Relaxed structures from a DFT study of the reaction O-Cu(hfac)* + N2H4 → O-Cu(NHNH2)* + Hhfac (co-reactant's ligand exchange; following O-H* + Cu(hfac)2 → O-Cu(hfac)* + Hhfac; the grafted Cu is bonded to one O of the surface) on α-cristobalite SiO2(101) with 4.9 single silanols per nm²

They can include metastable forms and reference structures, such as a clean host or a free molecule. Learned potentials proposed many of the starting structures, and made any amorphous part.

A slab (C5CuF6H20N2O66Si32, net moment 1 μB), relaxed in r2SCAN+rVV10 with the first 40 atoms held:
132
Lattice="12.8567 0 0 -2.0524 12.6918 0 0 0 27.5" pbc="T T F"
H 7.08 2.814 6
H 3.353 5.987 6
H -0.375 9.16 6
H 8.755 12.333 6
H 1.73 0.184 6.474
H 10.859 3.357 6.474
H 7.132 6.53 6.474
H 3.405 9.703 6.474
O 5.86 1.102 7.332
O 2.133 4.275 7.332
O 11.262 7.448 7.332
O 7.535 10.621 7.332
Si 6.589 2.542 7.355
Si 2.862 5.715 7.355
Si -0.866 8.888 7.355
Si 8.264 12.061 7.355
Si 2.254 0.294 7.843
O 9.266 0.518 7.774
Si 11.383 3.467 7.843
O 5.539 3.691 7.774
Si 7.656 6.64 7.843
O 1.812 6.864 7.774
Si 3.929 9.813 7.843
O 10.942 10.037 7.774
O 0 2.816 7.898
O 9.129 5.989 7.898
O 5.402 9.162 7.898
O 1.675 12.335 7.898
Si 5.232 0.017 8.345
O 2.383 1.84 8.29
Si 1.505 3.19 8.345
O 11.512 5.013 8.29
Si 10.634 6.363 8.345
O 7.785 8.186 8.29
Si 6.907 9.536 8.345
O 4.058 11.358 8.29
O 7.806 2.577 8.414
O 4.078 5.75 8.414
O 0.351 8.923 8.414
O 9.48 12.096 8.414
Si 1.651 8.068 8.85
Si 9.108 1.721 8.851
O 10.407 2.679 8.863
Si 5.377 4.891 8.85
O 6.678 5.849 8.864
O 2.956 9.018 8.864
Si 10.779 11.237 8.854
O -0.777 12.193 8.863
O 5.242 0.631 9.839
O 1.519 3.845 9.816
O 10.655 7.012 9.821
O 6.928 10.169 9.828
O 5.182 4.303 10.341
O 10.569 10.655 10.346
O 8.941 1.154 10.354
O 1.464 7.497 10.352
O 0.063 2.189 11.239
O 9.16 5.38 11.23
Si 4.564 0.42 11.292
Si 0.845 3.607 11.257
Si 9.966 6.784 11.255
O 5.43 8.565 11.276
Si 6.244 9.966 11.267
O 1.707 11.713 11.299
O 3.588 1.67 11.6
O -0.171 4.822 11.583
O 8.956 8.003 11.58
O 5.257 11.202 11.58
Si 9.414 1.398 11.885
Si 5.648 4.533 11.874
Si 1.905 7.732 11.888
Si 11.065 10.867 11.877
O 7.122 3.934 12.131
O -0.335 10.233 12.104
O 10.875 0.786 12.174
O 9.518 2.968 12.241
O 5.768 6.113 12.2
O 3.375 7.122 12.187
O -1.673 12.438 12.228
O 2.029 9.288 12.293
O 5.736 0.437 12.42
Si 12.435 1.136 12.382
O 2.002 3.637 12.382
Si 8.663 4.33 12.367
O 11.114 6.789 12.396
Si 4.934 7.476 12.371
O 7.394 9.975 12.409
Si 1.187 10.691 12.469
Si -0.411 5.933 12.737
Si 8.727 9.113 12.738
Si 5.035 12.319 12.733
O 8.348 0.631 12.828
Si 3.323 2.778 12.756
O 4.588 3.79 12.836
O 0.848 6.948 12.836
O 9.993 10.108 12.836
O -0.149 1.798 13.845
O 8.885 5.014 13.832
O 5.184 8.089 13.872
O 1.377 11.311 13.909
H 6.115 8.131 14.137
O 8.359 8.371 14.145
H 0.77 1.753 14.154
O 2.937 2.083 14.164
H 9.786 4.955 14.179
O -0.751 5.209 14.156
O 4.817 11.575 14.18
H -0.325 4.364 14.341
H 8.739 7.498 14.3
H 2.748 8.971 14.264
H 5.499 10.944 14.429
H 3.556 1.46 14.582
F 6.526 2.577 14.686
H 1.449 8.96 15.227
N 2.444 9.171 15.215
Cu 2.589 11.178 15.325
O 4.829 0.481 15.551
H 3.986 8.019 15.667
C 6.02 2.488 15.925
F 4.898 3.21 15.976
N 3.101 8.253 16.109
C 5.743 1.007 16.241
F 6.902 3.039 16.768
H 3.321 8.781 16.948
O 3.58 10.911 16.96
C 6.543 0.399 17.207
C 4.356 11.743 17.502
H 7.278 0.986 17.731
F 6.02 10.165 18.026
C 5.244 11.113 18.582
F 6.043 11.998 19.185
F 4.491 10.524 19.52

A slab (C5CuF6H20N2O66Si32, net moment 1 μB), relaxed in r2SCAN+rVV10 with the first 40 atoms held:
132
Lattice="12.8567 0 0 -2.0524 12.6918 0 0 0 27.5" pbc="T T F"
H 7.08 2.814 6
H 3.353 5.987 6
H -0.375 9.16 6
H 8.755 12.333 6
H 1.73 0.184 6.474
H 10.859 3.357 6.474
H 7.132 6.53 6.474
H 3.405 9.703 6.474
O 5.86 1.102 7.332
O 2.133 4.275 7.332
O 11.262 7.448 7.332
O 7.535 10.621 7.332
Si 6.589 2.542 7.355
Si 2.862 5.715 7.355
Si -0.866 8.888 7.355
Si 8.264 12.061 7.355
Si 2.254 0.294 7.843
O 9.266 0.518 7.774
Si 11.383 3.467 7.843
O 5.539 3.691 7.774
Si 7.656 6.64 7.843
O 1.812 6.864 7.774
Si 3.929 9.813 7.843
O 10.942 10.037 7.774
O 0 2.816 7.898
O 9.129 5.989 7.898
O 5.402 9.162 7.898
O 1.675 12.335 7.898
Si 5.232 0.017 8.345
O 2.383 1.84 8.29
Si 1.505 3.19 8.345
O 11.512 5.013 8.29
Si 10.634 6.363 8.345
O 7.785 8.186 8.29
Si 6.907 9.536 8.345
O 4.058 11.358 8.29
O 7.806 2.577 8.414
O 4.078 5.75 8.414
O 0.351 8.923 8.414
O 9.48 12.096 8.414
Si 1.649 8.068 8.849
Si 9.109 1.721 8.85
O 10.407 2.679 8.863
Si 5.377 4.891 8.852
O 6.678 5.849 8.864
O 2.956 9.016 8.865
Si 10.778 11.236 8.854
O -0.776 12.193 8.863
O 5.246 0.63 9.84
O 1.523 3.843 9.818
O 10.655 7.011 9.822
O 6.935 10.16 9.831
O 5.187 4.314 10.349
O 1.443 7.497 10.347
O 10.566 10.655 10.345
O 8.943 1.155 10.353
O 0.066 2.188 11.239
O 9.161 5.382 11.234
Si 4.569 0.411 11.292
Si 0.853 3.603 11.26
Si 9.969 6.785 11.257
O 5.437 8.561 11.287
Si 6.252 9.961 11.271
O 1.714 11.704 11.293
O 3.593 1.66 11.602
O -0.16 4.821 11.588
O 8.962 8.004 11.586
O 5.27 11.205 11.567
Si 9.419 1.4 11.883
Si 5.651 4.537 11.884
Si 1.905 7.727 11.877
Si 11.067 10.866 11.874
O 7.124 3.936 12.142
O 3.372 7.099 12.133
O -0.334 10.228 12.092
O 10.878 0.786 12.172
O 9.523 2.97 12.238
O 5.769 6.114 12.229
O -1.667 12.437 12.226
O 2.029 9.277 12.294
O 5.739 0.426 12.421
Si 12.439 1.133 12.381
O 2.008 3.625 12.387
Si 8.667 4.331 12.371
O 11.121 6.787 12.395
Si 4.918 7.472 12.37
O 7.398 9.973 12.417
Si 1.19 10.68 12.46
Si -0.405 5.932 12.74
Si 8.733 9.112 12.747
Si 5.045 12.316 12.724
O 8.351 0.636 12.826
Si 3.33 2.766 12.759
O 4.592 3.782 12.84
O 0.855 6.949 12.843
O 9.998 10.112 12.838
O -0.145 1.794 13.845
O 8.896 5.012 13.837
O 5.097 8.092 13.878
O 1.371 11.3 13.902
H 0.773 1.747 14.154
O 2.947 2.065 14.165
H 9.8 4.954 14.177
O -0.744 5.21 14.16
H 6 8.093 14.222
O 8.384 8.373 14.158
O 4.838 11.563 14.166
H -0.324 4.361 14.34
H 8.752 7.495 14.305
H 5.546 10.965 14.427
H 3.547 1.415 14.568
H 1.794 8.796 14.559
F 6.455 2.568 14.755
H 3.399 8.724 14.811
N 2.523 9.077 15.208
Cu 2.618 11.084 15.268
O 4.824 0.389 15.574
C 5.972 2.409 15.997
F 4.829 3.091 16.095
C 5.749 0.908 16.252
N 2.306 8.346 16.435
F 6.85 2.955 16.85
H 1.377 8.598 16.758
O 3.735 10.766 16.823
C 6.614 0.279 17.149
H 2.955 8.748 17.106
C 4.508 11.603 17.363
F 6.423 10.26 17.579
H 7.351 0.866 17.67
C 5.525 10.951 18.308
F 4.92 10.086 19.133
F 6.194 11.836 19.053

A slab (C5CuF6H20N2O66Si32, net moment 1 μB), relaxed in r2SCAN+rVV10 with the first 40 atoms held:
132
Lattice="12.8567 0 0 -2.0524 12.6918 0 0 0 27.5" pbc="T T F"
H 7.08 2.814 6
H 3.353 5.987 6
H -0.375 9.16 6
H 8.755 12.333 6
H 1.73 0.184 6.474
H 10.859 3.357 6.474
H 7.132 6.53 6.474
H 3.405 9.703 6.474
O 5.86 1.102 7.332
O 2.133 4.275 7.332
O 11.262 7.448 7.332
O 7.535 10.621 7.332
Si 6.589 2.542 7.355
Si 2.862 5.715 7.355
Si -0.866 8.888 7.355
Si 8.264 12.061 7.355
Si 2.254 0.294 7.843
O 9.266 0.518 7.774
Si 11.383 3.467 7.843
O 5.539 3.691 7.774
Si 7.656 6.64 7.843
O 1.812 6.864 7.774
Si 3.929 9.813 7.843
O 10.942 10.037 7.774
O 0 2.816 7.898
O 9.129 5.989 7.898
O 5.402 9.162 7.898
O 1.675 12.335 7.898
Si 5.232 0.017 8.345
O 2.383 1.84 8.29
Si 1.505 3.19 8.345
O 11.512 5.013 8.29
Si 10.634 6.363 8.345
O 7.785 8.186 8.29
Si 6.907 9.536 8.345
O 4.058 11.358 8.29
O 7.806 2.577 8.414
O 4.078 5.75 8.414
O 0.351 8.923 8.414
O 9.48 12.096 8.414
Si 1.648 8.065 8.843
Si 10.779 11.24 8.838
Si 9.107 1.717 8.856
O 10.407 2.676 8.863
Si 5.377 4.893 8.858
O 6.681 5.847 8.864
O 2.953 9.018 8.865
O -0.774 12.193 8.865
O 5.252 0.623 9.841
O 1.524 3.84 9.824
O 10.647 7 9.83
O 6.959 10.168 9.827
O 1.428 7.465 10.324
O 10.564 10.642 10.319
O 8.94 1.134 10.354
O 5.187 4.344 10.367
Si 4.627 0.423 11.313
O 0.113 2.178 11.262
Si 0.885 3.598 11.281
O 9.243 5.35 11.302
Si 10.007 6.772 11.292
O 5.479 8.548 11.265
Si 6.297 9.947 11.275
O 1.758 11.726 11.38
O 3.64 1.663 11.624
O -0.134 4.799 11.648
O 8.993 7.979 11.643
O 5.303 11.175 11.589
Si 1.967 7.685 11.83
Si -1.735 10.862 11.815
Si 9.442 1.342 11.883
Si 5.686 4.55 11.898
O 3.426 7.026 12.006
O -0.285 10.182 12.001
O 10.92 0.731 12.111
O 7.154 3.92 12.103
O 9.543 2.911 12.245
O 2.11 9.244 12.205
O -1.589 12.425 12.182
O 5.807 6.114 12.296
O 5.807 0.443 12.422
Si 12.468 1.096 12.366
O 2.056 3.628 12.397
Si 8.698 4.277 12.397
O 11.194 6.818 12.398
Si 4.94 7.474 12.356
O 7.451 9.929 12.414
Si 1.239 10.609 12.439
O 8.411 0.56 12.85
Si 3.38 2.776 12.769
Si -0.348 5.95 12.764
O 0.924 6.946 12.828
Si 8.808 9.127 12.775
O 10.084 10.122 12.818
Si 5.079 12.267 12.771
O 4.643 3.779 12.868
O 5.1 8.098 13.849
H -0.764 8.933 13.847
O -0.163 1.696 13.858
O 8.849 4.897 13.889
H 5.111 9.057 13.956
O 1.362 11.057 13.963
H 0.754 1.733 14.164
O 3.012 2.056 14.184
H 9.742 4.957 14.248
O -0.691 5.329 14.229
O 4.9 11.473 14.171
O 8.748 8.499 14.272
H 3.464 1.235 14.406
H 8.011 7.917 14.482
H -0.098 4.666 14.596
H 4.024 11.396 14.572
N -0.609 9.23 14.812
H -1.038 10.148 14.893
Cu 1.343 9.523 15.095
F 2.378 5.121 15.217
H 10.65 8.197 15.42
H -0.757 7.486 15.733
O 1.474 7.716 15.727
N -1.261 8.366 15.761
O 3.076 9.982 15.858
F 6.115 9.595 16.216
C 2.465 7.202 16.311
C 2.345 5.678 16.443
C 3.802 9.202 16.534
C 3.593 7.85 16.793
F 1.171 5.344 17.001
C 5.104 9.827 17.072
F 3.323 5.137 17.171
F 4.981 11.141 17.231
H 4.342 7.293 17.333
F 5.446 9.29 18.253

A slab (C5CuF6H20N2O66Si32, net moment 1 μB), relaxed in r2SCAN+rVV10 with the first 40 atoms held:
132
Lattice="12.8567 0 0 -2.0524 12.6918 0 0 0 27.5" pbc="T T F"
H 7.08 2.814 6
H 3.353 5.987 6
H -0.375 9.16 6
H 8.755 12.333 6
H 1.73 0.184 6.474
H 10.859 3.357 6.474
H 7.132 6.53 6.474
H 3.405 9.703 6.474
O 5.86 1.102 7.332
O 2.133 4.275 7.332
O 11.262 7.448 7.332
O 7.535 10.621 7.332
Si 6.589 2.542 7.355
Si 2.862 5.715 7.355
Si -0.866 8.888 7.355
Si 8.264 12.061 7.355
Si 2.254 0.294 7.843
O 9.266 0.518 7.774
Si 11.383 3.467 7.843
O 5.539 3.691 7.774
Si 7.656 6.64 7.843
O 1.812 6.864 7.774
Si 3.929 9.813 7.843
O 10.942 10.037 7.774
O 0 2.816 7.898
O 9.129 5.989 7.898
O 5.402 9.162 7.898
O 1.675 12.335 7.898
Si 5.232 0.017 8.345
O 2.383 1.84 8.29
Si 1.505 3.19 8.345
O 11.512 5.013 8.29
Si 10.634 6.363 8.345
O 7.785 8.186 8.29
Si 6.907 9.536 8.345
O 4.058 11.358 8.29
O 7.806 2.577 8.414
O 4.078 5.75 8.414
O 0.351 8.923 8.414
O 9.48 12.096 8.414
Si 1.646 8.068 8.844
Si 10.779 11.239 8.85
Si 9.106 1.719 8.856
O 10.407 2.675 8.864
Si 5.376 4.894 8.857
O 6.682 5.844 8.864
O 2.956 9.012 8.868
O -0.775 12.193 8.863
O 5.259 0.629 9.84
O 1.542 3.838 9.818
O 10.645 6.988 9.835
O 6.976 10.153 9.83
O 1.399 7.501 10.337
O 10.571 10.665 10.342
O 8.925 1.15 10.359
O 5.167 4.357 10.367
O 0.076 2.154 11.197
O 5.523 8.468 11.232
Si 4.616 0.365 11.298
Si 0.869 3.563 11.251
O 9.219 5.326 11.285
Si 10 6.745 11.292
Si 6.313 9.883 11.268
O 1.783 11.642 11.27
O 3.618 1.586 11.646
O -0.149 4.769 11.594
O 5.285 11.094 11.564
O 8.993 7.953 11.651
Si 9.403 1.343 11.896
Si 5.639 4.54 11.906
Si 1.911 7.676 11.852
Si 11.09 10.873 11.862
O 3.385 7.045 12.017
O 10.884 0.754 12.137
O 7.112 3.92 12.107
O -0.307 10.227 12.052
O -1.635 12.44 12.235
O 9.481 2.904 12.302
O 2.029 9.217 12.333
O 5.792 0.359 12.417
Si 12.437 1.12 12.352
O 2.018 3.561 12.383
Si 8.651 4.286 12.399
O 5.743 6.093 12.354
O 11.179 6.748 12.404
Si 4.908 7.476 12.355
O 7.44 9.895 12.424
Si 1.214 10.649 12.434
Si 5.069 12.194 12.728
O 8.375 0.517 12.837
Si 3.345 2.718 12.772
O 4.596 3.742 12.848
Si -0.367 5.875 12.753
Si 8.804 9.091 12.798
O 10.039 10.127 12.834
O 0.907 6.879 12.851
O -0.171 1.825 13.805
O 5.033 8.283 13.76
O 8.787 4.95 13.878
O 1.386 11.282 13.878
H 0.737 1.764 14.137
H 5.204 10.478 14.126
O 4.838 11.377 14.135
O 2.965 2.047 14.197
H -0.424 4.204 14.234
O -0.645 5.143 14.181
H 9.681 5.083 14.214
O 8.713 8.437 14.274
H 2.027 8.892 14.258
H 8.173 7.648 14.373
H 4.407 8.089 14.504
H 3.555 1.372 14.569
F 6.502 2.497 14.716
N 2.166 9.075 15.252
Cu 2.62 11.055 15.255
O 4.911 0.317 15.519
N 3.136 8.14 15.749
H 1.262 8.973 15.711
H 2.69 7.249 15.948
C 6.086 2.308 15.973
C 5.849 0.804 16.203
F 4.955 2.998 16.154
H 3.509 8.53 16.61
F 7.012 2.815 16.797
O 3.698 10.671 16.806
C 6.69 0.143 17.099
C 4.507 11.478 17.342
H 7.451 0.702 17.617
F 6.118 9.816 17.776
C 5.424 10.8 18.367
F 6.293 11.642 18.932
F 4.686 10.247 19.344

A slab (C5CuF6H16O66Si32, net moment 1 μB), relaxed in r2SCAN+rVV10 with the first 40 atoms held:
126
Lattice="12.8567 0 0 -2.0524 12.6918 0 0 0 27.5" pbc="T T F"
H 7.08 2.814 6
H 3.353 5.987 6
H -0.375 9.16 6
H 8.755 12.333 6
H 1.73 0.184 6.474
H 10.859 3.357 6.474
H 7.132 6.53 6.474
H 3.405 9.703 6.474
O 5.86 1.102 7.332
O 2.133 4.275 7.332
O 11.262 7.448 7.332
O 7.535 10.621 7.332
Si 6.589 2.542 7.355
Si 2.862 5.715 7.355
Si -0.866 8.888 7.355
Si 8.264 12.061 7.355
Si 2.254 0.294 7.843
O 9.266 0.518 7.774
Si 11.383 3.467 7.843
O 5.539 3.691 7.774
Si 7.656 6.64 7.843
O 1.812 6.864 7.774
Si 3.929 9.813 7.843
O 10.942 10.037 7.774
O 0 2.816 7.898
O 9.129 5.989 7.898
O 5.402 9.162 7.898
O 1.675 12.335 7.898
Si 5.232 0.017 8.345
O 2.383 1.84 8.29
Si 1.505 3.19 8.345
O 11.512 5.013 8.29
Si 10.634 6.363 8.345
O 7.785 8.186 8.29
Si 6.907 9.536 8.345
O 4.058 11.358 8.29
O 7.806 2.577 8.414
O 4.078 5.75 8.414
O 0.351 8.923 8.414
O 9.48 12.096 8.414
Si 1.645 8.064 8.85
Si 9.107 1.72 8.855
O 10.408 2.675 8.864
Si 5.378 4.896 8.855
O 6.681 5.848 8.864
O 2.953 9.014 8.865
Si 10.779 11.237 8.851
O -0.775 12.193 8.863
O 5.233 0.625 9.845
O 1.536 3.84 9.818
O 10.657 7.012 9.82
O 6.967 10.15 9.832
O 1.406 7.474 10.332
O 10.566 10.661 10.341
O 8.929 1.162 10.363
O 5.192 4.362 10.371
O 0.108 2.146 11.22
O 9.222 5.336 11.229
Si 4.596 0.402 11.313
Si 0.867 3.575 11.255
Si 9.997 6.761 11.263
O 5.451 8.536 11.256
Si 6.3 9.916 11.274
O 1.756 11.686 11.349
O -0.173 4.763 11.591
O 8.97 7.954 11.614
O 5.303 11.156 11.558
O 3.615 1.635 11.665
Si 9.422 1.37 11.894
Si 5.668 4.566 11.907
Si 1.91 7.665 11.856
Si 11.078 10.851 11.866
O 3.385 7.021 12.011
O -0.321 10.195 12.049
O 10.895 0.765 12.135
O 7.142 3.96 12.138
O -1.639 12.417 12.244
O 9.511 2.932 12.292
O 5.768 6.127 12.339
Si 4.891 7.483 12.347
O 2.052 9.219 12.253
O 5.792 0.415 12.414
Si 12.453 1.109 12.364
O 2.024 3.61 12.38
Si 8.691 4.32 12.38
O 11.161 6.769 12.385
O 7.429 9.906 12.427
Si 1.203 10.595 12.43
Si -0.391 5.886 12.741
Si 5.075 12.255 12.715
O 8.381 0.571 12.847
Si 3.353 2.783 12.781
O 0.894 6.865 12.832
Si 8.778 9.068 12.783
O 10.014 10.107 12.826
O 4.626 3.78 12.858
O -0.167 1.797 13.824
O 8.903 5.029 13.835
O 5.014 8.272 13.777
O 1.334 11.153 13.922
O 4.808 11.452 14.127
H 0.734 1.736 14.173
O 2.989 2.15 14.228
H 9.812 5.031 14.167
O -0.747 5.156 14.154
H 8.603 7.393 14.24
O 8.613 8.356 14.225
H 5.138 10.541 14.151
H -0.399 4.267 14.288
H 5.056 7.753 14.583
H 3.684 1.671 14.703
F 6.891 2.687 14.91
Cu 2.614 11.47 15.117
O 5.042 0.634 15.466
C 6.337 2.476 16.11
C 5.98 0.988 16.239
F 5.235 3.228 16.2
O 3.544 10.829 16.603
F 7.198 2.88 17.049
C 6.699 0.188 17.117
C 4.379 11.519 17.246
H 7.471 0.633 17.722
F 5.81 9.696 17.653
C 5.166 10.691 18.274
F 6.068 11.422 18.936
F 4.328 10.154 19.166

A slab (CuH18N2O64Si32, net moment 1 μB), relaxed in r2SCAN+rVV10 with the first 40 atoms held:
117
Lattice="12.8567 0 0 -2.0524 12.6918 0 0 0 27.5" pbc="T T F"
H 7.08 2.814 6
H 3.353 5.987 6
H -0.375 9.16 6
H 8.755 12.333 6
H 1.73 0.184 6.474
H 10.859 3.357 6.474
H 7.132 6.53 6.474
H 3.405 9.703 6.474
O 5.86 1.102 7.332
O 2.133 4.275 7.332
O 11.262 7.448 7.332
O 7.535 10.621 7.332
Si 6.589 2.542 7.355
Si 2.862 5.715 7.355
Si -0.866 8.888 7.355
Si 8.264 12.061 7.355
Si 2.254 0.294 7.843
O 9.266 0.518 7.774
Si 11.383 3.467 7.843
O 5.539 3.691 7.774
Si 7.656 6.64 7.843
O 1.812 6.864 7.774
Si 3.929 9.813 7.843
O 10.942 10.037 7.774
O 0 2.816 7.898
O 9.129 5.989 7.898
O 5.402 9.162 7.898
O 1.675 12.335 7.898
Si 5.232 0.017 8.345
O 2.383 1.84 8.29
Si 1.505 3.19 8.345
O 11.512 5.013 8.29
Si 10.634 6.363 8.345
O 7.785 8.186 8.29
Si 6.907 9.536 8.345
O 4.058 11.358 8.29
O 7.806 2.577 8.414
O 4.078 5.75 8.414
O 0.351 8.923 8.414
O 9.48 12.096 8.414
Si 10.778 11.24 8.841
Si 9.105 1.716 8.857
O 10.406 2.675 8.864
Si 5.376 4.891 8.858
O 6.68 5.846 8.865
Si 1.649 8.067 8.853
O 2.956 9.017 8.864
O -0.775 12.192 8.865
O 5.287 0.666 9.815
O 1.528 3.831 9.828
O 10.636 6.996 9.831
O 6.939 10.159 9.832
O 10.551 10.651 10.324
O 8.936 1.128 10.354
O 5.177 4.332 10.362
O 1.44 7.513 10.356
O 0.095 2.161 11.248
O 1.842 11.666 11.25
Si 4.636 0.405 11.261
Si 0.886 3.572 11.281
O 9.222 5.33 11.287
Si 9.991 6.752 11.288
O 5.498 8.514 11.294
Si 6.294 9.926 11.288
O 3.594 1.6 11.57
O 5.287 11.141 11.62
O -0.122 4.78 11.653
O 8.977 7.954 11.657
Si -1.728 10.852 11.818
Si 9.43 1.329 11.887
Si 5.662 4.507 11.9
Si 1.956 7.722 11.877
O -0.258 10.211 11.941
O 10.907 0.721 12.127
O 7.139 3.891 12.101
O 3.415 7.061 12.062
O -1.603 12.415 12.208
O 9.53 2.897 12.253
O 5.77 6.065 12.32
O 2.103 9.269 12.301
O 5.802 0.458 12.381
Si 12.456 1.089 12.365
O 2.048 3.571 12.406
Si 8.679 4.263 12.389
O 11.178 6.785 12.389
Si 4.948 7.449 12.391
O 7.467 9.94 12.406
Si 1.252 10.657 12.385
Si 3.366 2.689 12.745
O 4.628 3.696 12.849
Si -0.354 5.94 12.754
O 0.908 6.946 12.848
Si 8.813 9.122 12.769
O 10.102 10.091 12.818
Si 5.053 12.267 12.764
O 8.401 0.538 12.854
O -0.162 1.719 13.848
O 1.349 11.35 13.831
O 8.836 4.89 13.878
O 5.193 8.05 13.884
H 0.759 1.727 14.145
O 3.029 1.903 14.134
H 4.966 8.971 14.053
H 3.297 0.973 14.175
H 9.733 4.959 14.223
O -0.691 5.308 14.223
O 4.773 11.521 14.185
O 8.708 8.511 14.28
H -0.253 4.489 14.471
H 7.897 8.032 14.484
H 3.845 11.534 14.452
Cu 0.115 10.531 14.88
H -0.669 7.763 15.256
H 10.481 7.977 15.251
N 11.393 8.301 15.567
N -1.292 9.635 15.553
H 10.655 10.074 15.656

A slab (CuH18N2O64Si32, net moment 1 μB), relaxed in r2SCAN+rVV10 with the first 40 atoms held:
117
Lattice="12.8567 0 0 -2.0524 12.6918 0 0 0 27.5" pbc="T T F"
H 7.08 2.814 6
H 3.353 5.987 6
H -0.375 9.16 6
H 8.755 12.333 6
H 1.73 0.184 6.474
H 10.859 3.357 6.474
H 7.132 6.53 6.474
H 3.405 9.703 6.474
O 5.86 1.102 7.332
O 2.133 4.275 7.332
O 11.262 7.448 7.332
O 7.535 10.621 7.332
Si 6.589 2.542 7.355
Si 2.862 5.715 7.355
Si -0.866 8.888 7.355
Si 8.264 12.061 7.355
Si 2.254 0.294 7.843
O 9.266 0.518 7.774
Si 11.383 3.467 7.843
O 5.539 3.691 7.774
Si 7.656 6.64 7.843
O 1.812 6.864 7.774
Si 3.929 9.813 7.843
O 10.942 10.037 7.774
O 0 2.816 7.898
O 9.129 5.989 7.898
O 5.402 9.162 7.898
O 1.675 12.335 7.898
Si 5.232 0.017 8.345
O 2.383 1.84 8.29
Si 1.505 3.19 8.345
O 11.512 5.013 8.29
Si 10.634 6.363 8.345
O 7.785 8.186 8.29
Si 6.907 9.536 8.345
O 4.058 11.358 8.29
O 7.806 2.577 8.414
O 4.078 5.75 8.414
O 0.351 8.923 8.414
O 9.48 12.096 8.414
Si 1.65 8.066 8.846
Si 10.777 11.238 8.849
Si 9.105 1.718 8.86
O 10.408 2.674 8.865
Si 5.374 4.893 8.855
O 6.682 5.844 8.866
O 2.955 9.018 8.864
O -0.774 12.191 8.865
O 5.285 0.661 9.818
O 1.509 3.831 9.83
O 10.667 6.985 9.833
O 6.951 10.171 9.826
O 1.452 7.474 10.332
O 10.558 10.655 10.339
O 8.924 1.155 10.367
O 5.149 4.35 10.36
Si 4.649 0.407 11.272
O 0.152 2.125 11.273
Si 0.905 3.558 11.3
O 9.264 5.305 11.29
Si 10.047 6.721 11.293
O 5.561 8.483 11.275
Si 6.323 9.913 11.283
O 1.834 11.681 11.276
O 3.623 1.607 11.598
O 5.294 11.102 11.635
O -0.127 4.736 11.712
O 9.016 7.915 11.652
Si 2 7.696 11.837
Si -1.711 10.826 11.837
Si 9.432 1.318 11.901
Si 5.682 4.499 11.882
O -0.236 10.195 11.942
O 7.157 3.86 11.998
O 3.464 7.038 12.012
O 10.915 0.713 12.087
O 2.156 9.253 12.213
O 9.521 2.874 12.335
O 5.826 6.05 12.339
O -1.614 12.381 12.26
O 5.829 0.444 12.378
Si 12.459 1.068 12.38
O 2.093 3.591 12.394
Si 8.679 4.247 12.376
O 11.225 6.754 12.4
Si 4.988 7.431 12.372
O 7.512 9.935 12.386
Si 1.28 10.621 12.38
Si 3.395 2.707 12.762
Si -0.291 5.931 12.793
O 0.969 6.936 12.827
Si 8.831 9.08 12.758
O 10.148 10.015 12.837
Si 5.064 12.238 12.771
O 8.422 0.492 12.861
O 4.67 3.699 12.86
O -0.236 1.714 13.863
O 8.853 4.854 13.874
O 5.2 8.063 13.861
O 1.409 11.214 13.866
H 8.548 5.752 14.036
H 4.904 8.969 14.012
H 0.667 1.799 14.196
O 3.052 1.955 14.165
O 8.636 8.4 14.232
O 4.76 11.494 14.189
H 3.33 1.034 14.251
O -0.439 5.377 14.319
H 11.971 4.533 14.433
H 3.821 11.49 14.422
H 7.732 8.406 14.566
Cu 0.625 9.929 14.893
H 10.805 8.733 15.118
H 11.252 7.099 15.354
N 11.439 8.077 15.551
N -0.122 8.432 15.558
H 0.438 7.611 15.768
